Task: estimate the PBEsol result for tantalum metal in #229 (sheared along [001] on (110), cell otherwise free to relax) (remark: past the first instability in r2SCAN).
Answer: true shear stress at a shear strain of 35.9% 17.3 GPa, true shear stress at a shear strain of 36.8% 16.2 GPa and true shear stress at a shear strain of 38.5% 15.6 GPa

Task: estimate the PBEsol result for TiN in Fm-3m (under a constant hydrostatic pressure of 8 GPa, in shear on (110) along [1-10], other stresses relaxed, stress and strain counted from the hydrostatic state).
Answer: true shear stress at a shear strain of 1.4% 4.19 GPa, true shear stress at a shear strain of 3.5% 10.2 GPa, true shear stress at a shear strain of 7% 19.5 GPa and true shear stress at a shear strain of 10.5% 27.8 GPa

Q: What does RPBE give for an ordered alloy formed by replacing 1 out of every 8 Ga atoms with C in gallium(III) arsenide in #216 (cell formula Ga7CAs8, SG F-43m, charge 0, shear plane (111), shear direction [11-2], other σ_ij = 0)?
A: The true shear stress at a shear strain of 1.4% is 0.42 GPa, the true shear stress at a shear strain of 3.5% is 1.03 GPa, the true shear stress at a shear strain of 7% is 1.92 GPa, the true shear stress at a shear strain of 10.5% is 2.69 GPa, the true shear stress at a shear strain of 14% is 3.33 GPa and the true shear stress at a shear strain of 17.5% is 3.82 GPa.

Q: What does RPBE give for titanium in #194 (sheared along [1-100] on (0001), cell otherwise free to relax) (remark: in r2SCAN the structure is unstable, or nearly so, even before it's strained; sensitive to the electronic smearing)?
A: The true shear stress at a shear strain of 18.4% is 5.40 GPa, the true shear stress at a shear strain of 18.8% is 5.37 GPa, the true shear stress at a shear strain of 19.2% is 5.18 GPa and the true shear stress at a shear strain of 21% is -0.53 GPa.

Q: What does PBEsol give for scandium trialuminide in #221 (L12 structure, in shear on (111) along [11-2], other stresses relaxed)?
A: The true shear stress at a shear strain of 1.4% is 1.09 GPa, the true shear stress at a shear strain of 3.5% is 2.62 GPa, the true shear stress at a shear strain of 7% is 4.71 GPa, the true shear stress at a shear strain of 10.5% is 5.98 GPa, the true shear stress at a shear strain of 12.2% is 6.21 GPa and the true shear stress at a shear strain of 13.1% is 6.24 GPa.

Task: estimate the RPBE result for an ordered alloy with Pb on 1 of 16 Si sites in Si in Fd-3m (neutral Si15Pb cell of symmetry F-43m, in shear on (111) along [11-2], other stresses relaxed).
Answer: true shear stress at a shear strain of 21% 5.82 GPa, true shear stress at a shear strain of 24.5% 6.05 GPa, true shear stress at a shear strain of 28% 6.30 GPa and true shear stress at a shear strain of 31.5% 6.15 GPa

Q: What does r²SCAN give for indium(III) phosphide in #216 ((111)[11-2] shear test under a steady hydrostatic tensile preload of 2 GPa, otherwise free to deform, stress and strain zeroed after preloading)?
A: The true shear stress at a shear strain of 42% is 5.17 GPa, the true shear stress at a shear strain of 45.5% is 5.15 GPa and the true shear stress at a shear strain of 49% is 5.00 GPa.

Task: estimate the RPBE result for an ordered alloy formed by replacing 1 out of every 8 Al atoms with Ca in aluminium nitride in #186 (wurtzite structure, neutral Al7CaN8 cell of symmetry Cm, in shear on (10-10) along [-12-10], other stresses relaxed) (remark: the cell distorts with no load, and only one orientation of that was followed).
Answer: true shear stress at a shear strain of 1.4% 1.18 GPa, true shear stress at a shear strain of 3.5% 2.90 GPa, true shear stress at a shear strain of 7% 5.54 GPa, true shear stress at a shear strain of 10.5% 7.75 GPa, true shear stress at a shear strain of 14% 9.40 GPa and true shear stress at a shear strain of 15.8% 10.0 GPa

Task: estimate the RPBE result for tungsten monocarbide in #187 (WC-type phase, under pure shear stress on (10-10) along [-12-10]).
Answer: true shear stress at a shear strain of 21% 38.0 GPa, true shear stress at a shear strain of 24.5% 40.1 GPa, true shear stress at a shear strain of 28% 40.5 GPa and true shear stress at a shear strain of 31.5% 39.3 GPa

Q: What does PBEsol give for iridium in #225 (sheared along [11-2] on (111), cell otherwise free to relax) (remark: past the first instability in r2SCAN)?
A: The true shear stress at a shear strain of 12.2% is 19.7 GPa, the true shear stress at a shear strain of 14% is 20.5 GPa, the true shear stress at a shear strain of 15.3% is 20.7 GPa, the true shear stress at a shear strain of 17.5% is 20.2 GPa and the true shear stress at a shear strain of 21% is 16.1 GPa.

Q: What does r²SCAN give for molybdenum in #229 (sheared along [11-1] on (112), cell otherwise free to relax)?
A: The true shear stress at a shear strain of 21% is 17.9 GPa and the true shear stress at a shear strain of 24.5% is 19.4 GPa.

Q: What does PBEsol give for copper in #225 (sheared along [100] on (001), cell otherwise free to relax)?
A: The true shear stress at a shear strain of 1.4% is 1.29 GPa, the true shear stress at a shear strain of 3.5% is 3.15 GPa, the true shear stress at a shear strain of 7% is 5.70 GPa, the true shear stress at a shear strain of 8.8% is 6.55 GPa, the true shear stress at a shear strain of 10.5% is 7.07 GPa and the true shear stress at a shear strain of 11.2% is 7.12 GPa.

Task: estimate the PBEsol result for tungsten silicide in #139 (C11b phase, pure shear stress on the (001) plane in the [100] direction).
Answer: true shear stress at a shear strain of 21% 36.6 GPa

Q: What does RPBE give for wolfram in #229 (sheared along [11-1] on (112), cell otherwise free to relax)?
A: The true shear stress at a shear strain of 21% is 20.3 GPa, the true shear stress at a shear strain of 24.5% is 21.9 GPa and the true shear stress at a shear strain of 28% is 23.2 GPa.

Q: What does RPBE give for carborundum in #186 (polytype 4H, shear plane (10-10), shear direction [-12-10], other σ_ij = 0)?
A: The true shear stress at a shear strain of 1.4% is 2.64 GPa, the true shear stress at a shear strain of 3.5% is 6.56 GPa, the true shear stress at a shear strain of 7% is 12.9 GPa, the true shear stress at a shear strain of 10.5% is 18.7 GPa, the true shear stress at a shear strain of 14% is 23.9 GPa and the true shear stress at a shear strain of 17.5% is 28.2 GPa.

Q: What does r²SCAN give for TiSi2 in Fddd (C54 structure, axes b < a < c, in shear on (001) along [010], other stresses relaxed) (remark: past the first instability in r2SCAN)?
A: The true shear stress at a shear strain of 24.5% is 22.4 GPa and the true shear stress at a shear strain of 28% is 21.9 GPa.

Q: What does PBEsol give for ruthenium metal in #194 (sheared along [-12-10] on (10-10), cell otherwise free to relax) (remark: past the first instability in r2SCAN)?
A: The true shear stress at a shear strain of 14% is 23.4 GPa, the true shear stress at a shear strain of 15.8% is 24.4 GPa, the true shear stress at a shear strain of 17.5% is 24.6 GPa, the true shear stress at a shear strain of 19.2% is 24.1 GPa and the true shear stress at a shear strain of 21% is 22.5 GPa.

Task: estimate the PBEsol result for an ordered alloy formed by replacing 1 out of every 16 Ge atoms with Mg in germanium in #227 (cell formula Ge15Mg, SG F-43m, charge 0, shear plane (111), shear direction [11-2], other σ_ij = 0).
Answer: true shear stress at a shear strain of 21% 3.28 GPa, true shear stress at a shear strain of 22.8% 3.19 GPa and true shear stress at a shear strain of 24.5% 2.88 GPa

Task: estimate the r²SCAN result for an ordered alloy with Al on 1 of 4 Ga sites in GaN in P63mc (wurtzite structure, neutral Ga3AlN4 cell of symmetry P3m1, Al fills whole (0001) planes, in shear on (10-10) along [-12-10], other stresses relaxed).
Answer: true shear stress at a shear strain of 21% 19.4 GPa, true shear stress at a shear strain of 24.5% 20.5 GPa, true shear stress at a shear strain of 28% 20.7 GPa, true shear stress at a shear strain of 29.8% 20.4 GPa and true shear stress at a shear strain of 31.5% 19.7 GPa

Task: estimate the PBEsol result for ruthenium monoaluminide in #221 (sheared along [100] on (001), cell otherwise free to relax).
Answer: true shear stress at a shear strain of 1.4% 1.88 GPa, true shear stress at a shear strain of 3.5% 4.70 GPa, true shear stress at a shear strain of 7% 9.25 GPa, true shear stress at a shear strain of 10.5% 13.4 GPa and true shear stress at a shear strain of 14% 17.0 GPa

Task: estimate the PBEsol result for elemental silver in #225 (sheared along [1-10] on (110), cell otherwise free to relax).
Answer: true shear stress at a shear strain of 1.4% 0.25 GPa, true shear stress at a shear strain of 3.5% 0.61 GPa, true shear stress at a shear strain of 7% 1.13 GPa, true shear stress at a shear strain of 10.5% 1.50 GPa, true shear stress at a shear strain of 12.2% 1.61 GPa and true shear stress at a shear strain of 14% 1.66 GPa

Task: estimate the PBEsol result for lithium metatantalate in #161 (LiNbO3-type phase, under pure shear stress on (0001) along [1-100]).
Answer: true shear stress at a shear strain of 15.8% 8.06 GPa and true shear stress at a shear strain of 17.5% 7.53 GPa

Task: estimate the RPBE result for zirconium boride in #191 (AlB2-type phase, under pure shear stress on (10-10) along [0001]) (remark: past the peak, where the crystal may have given way).
Answer: true shear stress at a shear strain of 28.4% 26.6 GPa

Task: estimate the r²SCAN result for Nb in Im-3m (in shear on (001) along [100], other stresses relaxed) (remark: the structure may change to another form before the highest stress).
Answer: true shear stress at a shear strain of 17.5% 5.81 GPa, true shear stress at a shear strain of 21% 8.12 GPa, true shear stress at a shear strain of 24.5% 10.4 GPa, true shear stress at a shear strain of 28% 12.4 GPa and true shear stress at a shear strain of 29.8% 13.0 GPa